Computed values

Within HSE06, BiNa2K (Fm-3m, #225) is found to have a theoretical E_gap of 0.5 eV.
ThTe2 (P4/nmm) was studied in r2SCAN+rVV10, where its magnetization M equals 0.0 μ_B/atom.
Within isotropic Eliashberg theory in PBEsol, inverse perovskite InSc3N is found to have a T_c (isotropic Migdal–Eliashberg) of 0.0 K.
Within HSE06, Tl5SbO4 (P2/m, #10) is found to have a theoretical E_gap of 0.0 eV.
Ga2Rh2Ba (I4/mmm, #139) was studied in r2SCAN+rVV10, from the Fermi surface, where its average plasma frequency ω_p equals 2.73 eV.
Within r²SCAN, InCa2S2I3 (C2/m, #12) is found to have a crystal density of 3.63 g/cm3, a signed distance to the hull of all other phases (positive above) of 53 meV atom⁻¹ and a crystal binding energy relative to isolated atoms of 3.57 eV atom⁻¹.
Zr3B2C2 (R-3m) was studied in r²SCAN, where its magnetization M equals 0.0 μ_B/atom.
KCaF3 (Pm-3m) was studied in r²SCAN, where its V/N equals 17 Å3/atom.
SrAg2Tl (Imma) was studied in r²SCAN, where its crystal density equals 8.08 g/cm3, its signed distance to the hull of all other phases (positive above) equals 92 meV atom⁻¹, its crystal binding energy relative to isolated atoms equals 2.61 eV atom⁻¹ and its total DOS at the Fermi energy equals 0.53 per eV per atom.
ReNaO3 (Pm-3m, #221) was studied in r²SCAN, where its r.m.s. velocity on the Fermi surface equals 6.16 10⁵ m/s.
Na2ZnSiSe4 (I-42m) was studied in r2SCAN+rVV10, where its V/N equals 22 Å3/atom.
Mg2P2Se6 (R-3) was studied in r2SCAN with independent particles and HSE06's gap, at 589 nm, where its refractive-index anisotropy Δn at 589 nm (when below the direct energy gap) equals 0.441 and its refractive index at 589 nm (for photon energies below the direct gap) equals 2.59.
Na6C2N4ClF (P-3m1, #164) was studied in HSE06, where its formation energy from the elements equals -0.9 eV atom⁻¹.
Within r²SCAN, elpasolite Rb2KGaF6 (Fm-3m) (remark: without LO-TO splitting) is found to have a highest-frequency Γ mode without LO–TO splitting of 549 cm^-1.
Within r2SCAN+rVV10, Cd3SnTe (R3m) is found to have a V/N of 30 Å3/atom.
RbSi2P3 (P-4m2) was studied in LDA, where its TD-DFT reflectivity R at λ = 58.4 nm equals 7.1 %, its TD-DFT reflectivity R at λ = 30.4 nm equals 0.33 %, its TDDFT absorption depth at 58.4 nm equals 20.1 nm, its TDDFT absorption depth at 30.4 nm equals 89.3 nm and its α⁻¹(30.4 nm)/α⁻¹(58.4 nm) equals 4.4.